First-principles data

a dielectric-dependent hybrid with spin–orbit coupling gives LaAl0.5In0.5O3/SrTiO3 on SrTiO3(001) a valence band offset of LaAl0.5In0.5O3 with respect to SrTiO3 of -0.349 eV, a calculated energy gap of LaAl0.5In0.5O3 of 6.431 eV and a calculated energy gap of SrTiO3 of 3.447 eV. a dielectric-dependent hybrid with spin–orbit coupling predicts that β-Al0.75In0.25GaO3/β-Al0.5Ga1.5O3 on β-Al0.75In0.25GaO3(010) (remark: this method failed a lab check: barrier for holes) has a valence band offset of β-Al0.75In0.25GaO3 with respect to β-Al0.5Ga1.5O3 of -0.048 eV. a dielectric-dependent hybrid with spin–orbit coupling predicts that an YScO3/Ba0.5Pb0.5Ti0.5Ge0.5O3 heterostructure on Ba0.5Pb0.5Ti0.5Ge0.5O3(001) has a valence band offset of YScO3 with respect to Ba0.5Pb0.5Ti0.5Ge0.5O3 of -0.677 eV, a calculated energy gap of YScO3 of 6.783 eV and a calculated energy gap of Ba0.5Pb0.5Ti0.5Ge0.5O3 of 3.446 eV. a dielectric-dependent hybrid with spin–orbit coupling predicts that a β-Ga1.25Al0.75O3/β-AlGaO3 heterostructure on β-Ga1.25Al0.75O3(−201) (remark: this method failed a lab check: barrier for holes) has a valence band offset of β-Ga1.25Al0.75O3 with respect to β-AlGaO3 of 0.067 eV. a dielectric-dependent hybrid with spin–orbit coupling gives a β-Ga1.75Al0.25O3/β-Ga0.75Al1.25O3 heterostructure on β-Al0.5Ga1.5O3(001) (remark: this method failed a lab check: barrier for holes) a valence band offset of β-Ga1.75Al0.25O3 with respect to β-Ga0.75Al1.25O3 of 0.186 eV. HSE06 with spin–orbit coupling gives a Ga0.1875Al0.8125N/AlN heterostructure on AlN(0001) (remark: this method failed a lab check: barrier for holes) a valence band offset of Ga0.1875Al0.8125N with respect to AlN of 0.089 eV. a dielectric-dependent hybrid with spin–orbit coupling predicts that SrTiO3/AgSbO3 on SrTiO3(001) has a valence band offset of SrTiO3 with respect to AgSbO3 of -0.339 eV, a calculated energy gap of SrTiO3 of 3.447 eV and a calculated energy gap of AgSbO3 of 0.999 eV. HSE06 with spin–orbit coupling predicts that a CdS0.0625Se0.625Te0.3125/In0.125Ga0.875As0.125Sb0.875 heterostructure on GaSb(110) has a valence band offset of CdS0.0625Se0.625Te0.3125 with respect to In0.125Ga0.875As0.125Sb0.875 of -1.017 eV, a calculated energy gap of CdS0.0625Se0.625Te0.3125 of 1.140 eV and a calculated energy gap of In0.125Ga0.875As0.125Sb0.875 of 0.393 eV.